| crystal | space group | system | method | remark | result |
|---|---|---|---|---|---|
| NiSrH6 | R-3m, #166 | - | HSEsol+SOC | - | calculated lowest direct band-gap energy E_dir 3.567 eV; reciprocal of the direction-averaged inverse hole effective mass 0.492 m₀ |
| MgCaBa | I4mm, #107 | - | HSE06 | - | mean density of states in a window of roughly ±0.4 eV centred on EF 0.908 states/eV per atom |
| Al3Cu2Sr | Cmcm, #63 | tin-on-aluminum substitution (7-fold site), site fraction 1/12 | r²SCAN | - | mean density of states in a window of roughly ±0.4 eV centred on EF 0.208 states/eV per atom |
| Na2ScO6I | R-3 | (11-20) surface, 8.2 Å film | HSE06 | - | calculated energy gap 2.53 eV |
| Sn3Si2GeN8 | Cm, #8 | - | r²SCAN | - | B0 226 GPa |
| BiGa4Au3Sr2 | P-4m2, #115 | neutral gallium vacancy (site 1 of 3), 30-site supercell, all Δμ = 0 relative to the elemental phases | r²SCAN | - | ΔEf 1.30 eV |
| Sc4SbS4 | C2/m, #12 | - | PET-OMat-S (machine-learned potential) | - | Debye temperature ΘD from the average sound velocity 392.4 K |
| In4P2AsSb | I-42m, #121 | sulfur-on-arsenic substitution, site fraction 1/4 | HSE06 | - | calculated largest gap near EF 0.498 eV; calculated E_LUMO − E_HOMO 0.000 eV |
| GaIr3Y2 | P6_3/mmc, #194 | silicon-on-gallium substitution, site fraction 1/6 | r2SCAN+SOC | - | energy of substitution -0.67 eV |
| Al2CuNiRu (100) | I4mm, #107 | t_film = 7.4 Å | r²SCAN | - | mean nearest-neighbor separation 2.454 Å; slab thickness between the outermost nuclei 5.870 Å; minimum atomic pair distance r_min 2.382 Å |
| TiSi2C3 | Cm | Al substituting for Si (site 1 of 4), 1 in 16 | HSE06 | doubtful: it includes the strain energy of another functional's geometry | energy of substitution 1.65 eV |
| In6PSb5 | Cm | neutral In vacancy (site 5 of 6), 36-atom cell | r²SCAN | - | mean outward displacement of first-shell atoms from the defect site -0.383 Å; max. displacement of host atoms 0.516 Å |
| IrNaK2H6 | Fm-3m, #225 | cadmium-on-iridium substitution, site fraction 1/4 | LDA | - | M_tot per cell 1 μB; largest single-site spin moment (m_max) 0.079 μB |
| NbTaC2 (001) | I4_1/amd, #141 | t_film = 11.1 Å | PET-OMAD-S (machine-learned potential) | - | E_surf 1.56 J/m2 |
| In2Cd2AgNaS6 | Pm, #6 | - | r²SCAN | - | me* 0.18 m₀ |
| Nb10Ti | C2/m, #12 | scandium-on-niobium substitution (site 1 of 5), site fraction 1/30 | SevenNet-0 (machine-learned potential) | - | energy of substitution 0.51 eV |
| Nb2Pd | I4/mcm | (100) surface, 6.3 Å film | LDA | - | mean density of states in a window of roughly ±0.2 eV centred on EF 1.229 states/eV per atom |
| ZnSrAsF (100) | P4/nmm, #129 | t_film = 6.1 Å | HSE06 | - | calculated energy gap 1.24 eV |
| In4PSb3 | R3m | (11-20) surface, 9.0 Å film | r²SCAN | - | calculated lowest direct band-gap energy E_dir 1.116 eV |
| CaMn2NP | Cmcm | - | PBEsol | - | B0 173 GPa |
| KRhTe2 | P-3m1 | (10-10) surface, 10.6 Å film | TM | - | CBM depth below vacuum 3.93 eV |
| Mo2W3Nb2 | R-3m, #166 | neutral tungsten vacancy (next to 6 Mo and 2 W), cell size N_atoms = 28 | SCAN+rVV10 | - | mean density of states in a window of roughly ±0.4 eV centred on EF 0.613 states/eV per atom |
| CuCo2Zr3 (110) | P4/mmm, #123 | t_film = 9.0 Å | r²SCAN | - | E_surf 1.59 J/m2 |
| Mn2Co4AlGe | R-3m | Mg substituting for Mn, 1 in 8 | r²SCAN | - | mean density of states in a window of roughly ±0.4 eV centred on EF 0.578 states/eV per atom; near-EF spin polarization 29.44 %; M_tot per cell 32.01 μB; largest single-site spin moment (m_max) 3.107 μB |
| ZnMgSi2As4 | Ama2, #40 | - | SevenNet-0 (machine-learned potential) | - | G_VRH 13.55 GPa; E_Hill 37.43 GPa; frequency of the highest optical mode at Γ in the computed cell 377.6 cm-1; isotropic Poisson ratio (VRH) 0.382; longitudinal wave velocity of the polycrystalline aggregate 4.259 km s⁻¹; polycrystalline transverse sound velocity 1.863 km s⁻¹ |
| Pb3Ba5O8 | I4mm, #107 | - | r2SCAN+D3(BJ) | doubtful: the cell and its end members may not have kept one structure | energy of mixing ΔE_mix (reference states: PbO and BaO, both in space group P4/nmm) -12.66 meV/atom |
| Mn2BaGe2 | I4/mmm, #139 | cesium-on-barium substitution, site fraction 1/5 | PBEsol | - | length of lattice vector a 4.022 Å; unit cell dimension c 12.84 Å; average distance from the dopant site to its 8 nearest neighbors 3.450 Å; volumetric strain based on volume per atom 3.025 % |
| Al2AuPtCa (100) | P4/nmm, #129 | t_film = 6.4 Å | PBEsol | - | E_surf 1.15 J/m2 |
| ZnRh2Y3Mg3 | P31m, #157 | - | PBEsol | - | mean density of states in a window of roughly ±0.4 eV centred on EF 0.652 states/eV per atom |
| PbGaPtBaGe | Aem2, #39 | - | PET-OMAD-S (machine-learned potential) | - | atomic volume 23.8 Å3/atom |
| rhombohedral GaLaO3 | R-3c, #167 | - | MACE-MPA-0 (machine-learned potential) | - | ΔEf -2.84 eV atom⁻¹ |
| BiNb5 | Cmmm, #65 | - | HSE06 | - | calculated energy gap 0.00 eV |